DFT results

Crystal, Symmetry, Functional, Result
HgLaRbCl₆, P3̄1c, r2SCAN+rVV10, mean Bader atomic volume of rubidium 29.1 Å³; mean Bader atomic volume of lanthanum 21.0 Å³; mean Bader atomic volume of mercury 19.8 Å³; mean Bader atomic volume of chlorine 36.1 Å³
Zr₃Cd₃AgF₂₀, P6₃/m, r2SCAN meta-GGA, mean Bader atomic volume of silver 15.2 Å³; mean Bader atomic volume of cadmium 14.0 Å³; mean Bader atomic volume of zirconium 9.5 Å³; mean Bader atomic volume of fluorine 15.4 Å³
MnLaO₄, P2₁/c, r2SCAN+U, mean Bader atomic volume of lanthanum 17.8 Å³; mean Bader atomic volume of manganese 7.6 Å³; mean Bader atomic volume of oxygen 14.2 Å³
C₁₄H₁₄O₂S₂, P1̄, r2SCAN+rVV10, mean Bader atomic volume of carbon 9.8 Å³; mean Bader atomic volume of hydrogen 6.6 Å³; mean Bader atomic volume of oxygen 14.3 Å³; mean Bader atomic volume of sulfur 25.7 Å³
CuPtLaCa, F4̄3m, r2SCAN meta-GGA, mean Bader atomic volume of calcium 13.7 Å³; mean Bader atomic volume of lanthanum 22.1 Å³; mean Bader atomic volume of platinum 32.1 Å³; mean Bader atomic volume of copper 23.3 Å³
LaBaB₁₂, P4/mmm, r2SCAN meta-GGA, mean Bader atomic volume of barium 21.5 Å³; mean Bader atomic volume of lanthanum 20.0 Å³; mean Bader atomic volume of boron 8.9 Å³
PdRhO2, R-3m, r2SCAN meta-GGA, mean Bader atomic volume of palladium 18.1 Å³; mean Bader atomic volume of rhodium 11.4 Å³; mean Bader atomic volume of oxygen 9.3 Å³
CuY₂, C2/m, r2SCAN meta-GGA, mean Bader atomic volume of yttrium 23.9 Å³; mean Bader atomic volume of copper 29.0 Å³
AgTeS, P1, r2SCAN+rVV10, mean Bader atomic volume of silver 20.4 Å³; mean Bader atomic volume of tellurium 27.9 Å³; mean Bader atomic volume of sulfur 24.1 Å³
Y7CoCl12, R-3, r2SCAN+rVV10, mean Bader atomic volume of yttrium 15.8 Å³; mean Bader atomic volume of cobalt 31.0 Å³; mean Bader atomic volume of chlorine 32.8 Å³
Sr2ScAlS5, Cmc21, r2SCAN meta-GGA, mean Bader atomic volume of strontium 18.5 Å³; mean Bader atomic volume of scandium 10.3 Å³; mean Bader atomic volume of aluminum 5.2 Å³; mean Bader atomic volume of sulfur 30.7 Å³
Al₆GaZn₅, C2/m, r2SCAN meta-GGA, mean Bader atomic volume of zinc 16.5 Å³; mean Bader atomic volume of gallium 18.9 Å³; mean Bader atomic volume of aluminum 14.0 Å³
PON, P1, r2SCAN meta-GGA, mean Bader atomic volume of phosphorus 3.1 Å³; mean Bader atomic volume of oxygen 15.1 Å³; mean Bader atomic volume of nitrogen 19.2 Å³
Ga₆Mg₂Sc, P6/mmm, r2SCAN meta-GGA, mean Bader atomic volume of scandium 12.5 Å³; mean Bader atomic volume of magnesium 6.5 Å³; mean Bader atomic volume of gallium 22.4 Å³
Ba₂CuB₂O₆, C2/m, r2SCAN+U, mean Bader atomic volume of barium 23.3 Å³; mean Bader atomic volume of copper 11.5 Å³; mean Bader atomic volume of boron 1.6 Å³; mean Bader atomic volume of oxygen 14.8 Å³
Mg2SbN, P63/mmc, r2SCAN meta-GGA, mean Bader atomic volume of magnesium 5.6 Å³; mean Bader atomic volume of antimony 34.8 Å³; mean Bader atomic volume of nitrogen 20.7 Å³
Ba2NpN3, Cmme, r2SCAN meta-GGA, mean Bader atomic volume of barium 26.3 Å³; mean Bader atomic volume of neptunium 21.7 Å³; mean Bader atomic volume of nitrogen 16.9 Å³
KTl2TiBr6, P-1, r2SCAN+U+rVV10, mean Bader atomic volume of potassium 21.3 Å³; mean Bader atomic volume of thallium 35.1 Å³; mean Bader atomic volume of titanium 10.3 Å³; mean Bader atomic volume of bromine 38.3 Å³
Bi₄ZnMgSr₂, I4̄m2, r2SCAN+rVV10, mean Bader atomic volume of strontium 21.1 Å³; mean Bader atomic volume of magnesium 7.4 Å³; mean Bader atomic volume of zinc 21.1 Å³; mean Bader atomic volume of bismuth 43.1 Å³
AgSbCl₆, P4₂/m, r2SCAN+rVV10, mean Bader atomic volume of silver 19.5 Å³; mean Bader atomic volume of antimony 12.3 Å³; mean Bader atomic volume of chlorine 28.3 Å³
SrCl₂O₆, Fdd2, r2SCAN meta-GGA, mean Bader atomic volume of strontium 16.8 Å³; mean Bader atomic volume of chlorine 12.2 Å³; mean Bader atomic volume of oxygen 15.7 Å³
SrIrGe2, Cmcm, r2SCAN meta-GGA, mean Bader atomic volume of strontium 18.4 Å³; mean Bader atomic volume of iridium 24.7 Å³; mean Bader atomic volume of germanium 21.0 Å³
Mo5Si3, P63/mcm, r2SCAN meta-GGA, mean Bader atomic volume of molybdenum 14.8 Å³; mean Bader atomic volume of silicon 13.8 Å³
Ag2CdSnSe4, I-42m, r2SCAN+rVV10, mean Bader atomic volume of silver 23.7 Å³; mean Bader atomic volume of cadmium 22.3 Å³; mean Bader atomic volume of tin 21.8 Å³; mean Bader atomic volume of selenium 32.2 Å³